With r2SCAN with HSE06 band edges, we obtain for a C<sub>O</sub> center in Br1 O4 Y3 in Cmcm, #63 (site 8f at 0 0.27 0.09, in the growth that favours it most) (remark: further charges may be stable) an E<sub>form</sub> at the VBM (q = -2) of 11.38 eV. Calculations on a V<sub>C</sub> center in C<sub>20</sub>H<sub>14</sub>O<sub>2</sub> in P-1, #2 (site 2i at 0.25 0.27 0.47, in equilibrium with the phases into which the crystal would decompose) with r2SCAN+rVV10 with HSE06 band edges yield an E<sub>form</sub> at the VBM (q = +1) of -0.22 eV and an E<sub>form</sub> at the VBM (q = 0) of 0.04 eV. Calculations on a Cr<sub>Ga</sub> center in lanthanum gallium nitride (La<sub>2</sub>GaN<sub>3</sub>) in C2/c, #15 (in equilibrium with the phases into which the crystal would decompose) with r2SCAN with HSE06 band edges (remark: further charges may be stable) yield an E<sub>form</sub> at the VBM (q = +3) of -4.07 eV, an E<sub>form</sub> at the VBM (q = +2) of -2.65 eV, an E<sub>form</sub> at the VBM (q = +1) of -1.10 eV, an E<sub>form</sub> at the VBM (q = 0) of 1.13 eV, an E<sub>form</sub> at the VBM (q = -1) of 3.51 eV and an E<sub>form</sub> at the VBM (q = -2) of 5.85 eV. Calculations on a Si<sub>Ga</sub> center in ordered Ga<sub>0.25</sub>Al<sub>0.75</sub>N in Pm, #6 (in the growth that favours it most) with r2SCAN with HSE06 band edges yield an E<sub>form</sub> at the VBM (q = +1) of -2.75 eV and an E<sub>form</sub> at the VBM (q = 0) of 2.13 eV. With r2SCAN with HSE06 band edges, we obtain for a S<sub>N</sub> center in N2 Si1 Sr1 in P2<sub>1</sub>/c, #14 (site 4e at 0.29 0.09 0.92, in the growth that favours it most) (remark: further charges may be stable) an E<sub>form</sub> at the VBM (q = +1) of 1.17 eV, an E<sub>form</sub> at the VBM (q = 0) of 4.30 eV, an E<sub>form</sub> at the VBM (q = -1) of 8.33 eV, an E<sub>form</sub> at the VBM (q = -2) of 12.24 eV and an E<sub>form</sub> at the VBM (q = -3) of 16.15 eV. Calculations on Mg on Al's site in SrAl2S4 in Fddd (site 32h at 0.08 0.3 0.25, in the growth that favours it most) with r2SCAN with HSE06 band edges (remark: further charges may be stable) yield an E<sub>form</sub> at the VBM (q = +3) of 0.30 eV, an E<sub>form</sub> at the VBM (q = +1) of 0.51 eV, an E<sub>form</sub> at the VBM (q = 0) of 1.37 eV and an E<sub>form</sub> at the VBM (q = -1) of 2.45 eV. With r2SCAN+rVV10 with HSE06 band edges, we obtain for interstitial H in Ba4Bi2O in I4mm (in the growth that favours it most) an E<sub>form</sub> at the VBM (q = +1) of 0.90 eV and an E<sub>form</sub> at the VBM (q = -1) of 1.54 eV. Calculations on a F<sub>O</sub> center in rhombohedral perovskite LaAlO<sub>3</sub> (in the growth that favours it most) with r2SCAN with HSE06 band edges (remark: further charges may be stable) yield an E<sub>form</sub> at the VBM (q = +1) of -3.55 eV. Calculations on a F<sub>Se</sub> center in ordered MgTe<sub>0.5</sub>Se<sub>0.5</sub> in I-42d, #122 (in the growth that favours it most) with r2SCAN+rVV10 with HSE06 band edges yield an E<sub>form</sub> at the VBM (q = +1) of -0.46 eV, an E<sub>form</sub> at the VBM (q = 0) of 1.84 eV and an E<sub>form</sub> at the VBM (q = -1) of 4.47 eV. With r2SCAN with HSE06 band edges, we obtain for a V<sub>O</sub> center in strontium tungsten oxide (Sr<sub>3</sub>WO<sub>6</sub>) in P2<sub>1</sub>/c, #14 (site 4e at 0.39 0.05 0.28, in the growth that favours it most) (remark: further charges may be stable; From another starting structure this defect rearranged the whole cell, so a lower form exists, its energies are upper limits, and its levels may be wrong) an E<sub>form</sub> at the VBM (q = +2) of -5.25 eV, an E<sub>form</sub> at the VBM (q = +1) of -1.74 eV and an E<sub>form</sub> at the VBM (q = 0) of 2.36 eV. Calculations on Sm on Ba's site in rock-salt BaTe in Fm-3m (in the growth that favours it most) with r2SCAN+rVV10 with HSE06 band edges yield an E<sub>form</sub> at the VBM (q = +1) of -1.68 eV and an E<sub>form</sub> at the VBM (q = 0) of 0.58 eV. Calculations on a Ge<sub>As</sub> center in strontium gallium arsenide (SrGa<sub>2</sub>As<sub>2</sub>) in P2/m, #10 (site 2m at 0.45 0 0.25, in the growth that favours it most) with r2SCAN with HSE06 band edges yield an E<sub>form</sub> at the VBM (q = 0) of 0.44 eV and an E<sub>form</sub> at the VBM (q = -1) of 0.45 eV. Calculations on a Eu<sub>Zn</sub> center in zinc aluminum sulfide (ZnAl<sub>2</sub>S<sub>4</sub>) in Fd-3m, #227 (in the growth that favours it most) with r2SCAN with HSE06 band edges yield an E<sub>form</sub> at the VBM (q = +1) of 1.22 eV and an E<sub>form</sub> at the VBM (q = 0) of 2.43 eV. Calculations on a Pd<sub>i</sub> center in rubidium palladium hydride (Rb<sub>3</sub>PdH<sub>5</sub>) in P4/mbm, #127 (in equilibrium with the phases into which the crystal would decompose) with r2SCAN with HSE06 band edges (remark: further charges may be stable) yield an E<sub>form</sub> at the VBM (q = +3) of 0.65 eV, an E<sub>form</sub> at the VBM (q = +2) of -0.27 eV, an E<sub>form</sub> at the VBM (q = +1) of 0.18 eV and an E<sub>form</sub> at the VBM (q = 0) of 1.07 eV. With r2SCAN with HSE06 band edges, we obtain for a N<sub>O</sub> center in O26 Si4 Sr3 Ta6 in P-62m, #189 (site 3g at 0.71 0 0.5, in the growth that favours it most) (remark: further charges may be stable) an E<sub>form</sub> at the VBM (q = +3) of -2.56 eV, an E<sub>form</sub> at the VBM (q = +2) of -1.14 eV, an E<sub>form</sub> at the VBM (q = +1) of 0.60 eV, an E<sub>form</sub> at the VBM (q = 0) of 2.73 eV and an E<sub>form</sub> at the VBM (q = -1) of 4.70 eV. Calculations on interstitial As in CuAu-ordered Ga2SbAs in P-4m2 (in the growth that favours it most) with r2SCAN+rVV10 with HSE06 band edges yield an E<sub>form</sub> at the VBM (q = +1) of 2.95 eV, an E<sub>form</sub> at the VBM (q = 0) of 2.92 eV and an E<sub>form</sub> at the VBM (q = -1) of 3.25 eV. Calculations on a V<sub>Po</sub> center in Cs1 Po2 Sb1 in P2<sub>1</sub>/c, #14 (site 4e at 0.14 0.76 0.54, in the growth that favours it most) with r2SCAN+rVV10 with HSE06 band edges yield an E<sub>form</sub> at the VBM (q = +2) of 0.02 eV. Calculations on a Sn<sub>i</sub> center in barium tin oxide (Ba<sub>2</sub>Sn<sub>3</sub>O<sub>8</sub>) in C2/m, #12 (in the growth that favours it most) with r2SCAN with HSE06 band edges yield an E<sub>form</sub> at the VBM (q = +4) of -7.25 eV. With r2SCAN with HSE06 band edges, we obtain for a Ge<sub>Si</sub> center in barium silver silicide (Ba<sub>2</sub>AgSi<sub>3</sub>) in Fddd, #70 (site 32h at 0.11 0.3 0.88, in the growth that favours it most) an E<sub>form</sub> at the VBM (q = 0) of 0.07 eV. Calculations on a V<sub>Tl</sub> center in B1 Se3 Tl3 in P2<sub>1</sub>/m, #11 (site 2e at 0.19 0.25 0.02, in the growth that favours it most) with r2SCAN+rVV10 with HSE06 band edges yield an E<sub>form</sub> at the VBM (q = 0) of 0.87 eV and an E<sub>form</sub> at the VBM (q = -1) of 0.88 eV. Calculations on a V<sub>O</sub> center in Ba2 C2 F3 O6 Y1 in Pbcn, #60 (site 8d at 0.2 0.12 0.86, in the growth that favours it most) with r2SCAN with HSE06 band edges (remark: further charges may be stable) yield an E<sub>form</sub> at the VBM (q = +2) of -3.20 eV, an E<sub>form</sub> at the VBM (q = +1) of -0.79 eV, an E<sub>form</sub> at the VBM (q = 0) of 2.16 eV, an E<sub>form</sub> at the VBM (q = -1) of 8.39 eV and an E<sub>form</sub> at the VBM (q = -2) of 15.15 eV. Calculations on a N<sub>S</sub> center in sodium lanthanum gallium sulfide (NaLaGa<sub>4</sub>S<sub>8</sub>) in Fddd, #70 (site 32h at 0.0 0.34 0.5, in the growth that favours it most) with r2SCAN with HSE06 band edges yield an E<sub>form</sub> at the VBM (q = +1) of 3.51 eV, an E<sub>form</sub> at the VBM (q = 0) of 2.54 eV and an E<sub>form</sub> at the VBM (q = -1) of 3.57 eV. Calculations on an O<sub>i</sub> center in lithium palladium oxide (Li<sub>2</sub>PdO<sub>2</sub>) in Immm, #71 (in the growth that favours it most) with r2SCAN with HSE06 band edges (remark: further charges may be stable) yield an E<sub>form</sub> at the VBM (q = 0) of 1.00 eV and an E<sub>form</sub> at the VBM (q = -1) of 3.20 eV. Calculations on a Si<sub>i</sub> center in Ag2 Se3 Si1 in P2<sub>1</sub>/c, #14 (in the growth that favours it most) with r2SCAN with HSE06 band edges (remark: further charges may be stable) yield an E<sub>form</sub> at the VBM (q = -2) of 5.51 eV.